Calculated properties

According to r2SCAN, w-Al₀.₆₇Sc₀.₃₃N:La with La at 16.7% of cation sites (zero stress, single Al₂₄Sc₁₆La₈N₄₈ SQS, monodomain state) (remark: not checked against measurements) has an elastic constant C11 of 209 GPa, an elastic constant C12 of 123 GPa, an elastic constant C13 of 114 GPa, an elastic constant C33 of 200 GPa and an elastic constant C44 of 71 GPa.
According to r2SCAN-D4//rev-vdW-DF2, gaseous AlC12H27O3 in the saturated vapor over solid Al2(OtBu)6 (molecular crystal, space group P-1, 1 formula unit per primitive cell, hypothetical packing copied from the In analogue, an ordered model of a disordered crystal) (remark: the same calculation in rev-vdW-DF2 missed its lab check on differences between like compounds; melting and decomposition are ignored; this method overstates metal-organics' vapor pressures, on average over tenfold) has a mole fraction in the saturated vapor at a total pressure of 1 Torr of 1.7e-13.
According to HSE06, v_N in beta-silicon nitride in P6₃/m, no. 176 (charge 0, spin 1/2, on the N site with 3 Si at a mean 1.73 Å, about Cs symmetry, nucleus: Si with 3 N at 1.76 to 1.80 Å, 3.02 Å from the atom with the most spin) (remark: the isotropic part lacks core polarization) has a ²⁹Si principal hyperfine coupling constant (smallest in magnitude) of -147 MHz, a ²⁹Si principal hyperfine coupling constant (intermediate in magnitude) of -151 MHz and a largest-magnitude principal value of the ²⁹Si hyperfine tensor of -184 MHz.
According to r2SCAN, Pt_Al in α-alumina in R3̄c, no. 167 (q = +1) (remark: such values missed their lab check) has an average initial-state O 1s core-level shift (CLS, binding-energy scale) from pristine bulk for 3 atoms in the shell 2.0 Å from the defect center, lower in value of the shell's 2 environments of 1.26 eV, an average initial-state O 1s core-level shift (CLS, binding-energy scale) from pristine bulk for 3 atoms in the shell 2.0 Å from the defect center, higher in value of the shell's 2 environments of 1.62 eV and an initial-state EB(defective) − EB(pristine) for O 1s, averaged over 3 atoms 3.2 Å from the defect center of 0.40 eV.
According to r2SCAN, an In atom (bonded to 6 O at 2.06 to 2.24 Å) in low-density amorphous InGaZnO₄ (5.24 g/cm³) (quenched structure 6, no defects) (remark: such values missed their lab check, which had only other elements; a learned potential made the glass) has a ¹¹⁵In quadrupolar coupling constant C_Q of -75 MHz and a quadrupole asymmetry parameter η of 0.77.
According to r2SCAN, (O₂)_i in amorphous In–Ga–Zn–O (In:Ga:Zn = 5:1:3) (at a site beside a void where it rests at charge -1 as a superoxide ion, with O bonded to In at 2.46 Å, and O bonded to Zn at 2.09 Å, Zn at 2.16 Å) (remark: a learned potential made the glass; not checked against measurements, and a related check on crystals missed; one site in one model) has an E_CBM - E(−/2−) of 0.08 eV.
According to a collision-limit estimate on r2SCAN-D4//PBE0-D3(BJ), the gas-phase reaction Mo(NEt2)5 → Mo(NEt2)4 + NEt2 (remark: not checked against measurements) has a log10 k∞ (s⁻¹), upper bound, 200 °C of 10.0, a log10 k∞ (s⁻¹), upper bound, 300 °C of 11.7 and a log10 k∞ (s⁻¹), upper bound, 400 °C of 12.9.
According to r2SCAN, an O atom (of a hydroxyl; neighbours Ga at 1.89 Å (which has 4 O), Ga at 2.05 Å (5 O); H at 1.008 Å; 1.01 Å from the defect) at interstitial H (charge -1; as a hydroxyl; nearest metals Ga at 2.3 Å, Ga at 2.5 Å, Ga at 2.6 Å, Zn at 3.1 Å and Zn at 3.1 Å) in amorphous gallium zinc oxide with an atomic Ga:Zn ratio of 1:2 (remark: such values missed their lab check; a learned potential made the glass; metals trap two of the electrons, and in HSE06 such forms are almost never as stable as charge +1) has a nuclear quadrupole coupling constant C_Q of ¹⁷O of 5.54 MHz and a quadrupole asymmetry parameter η of 0.30.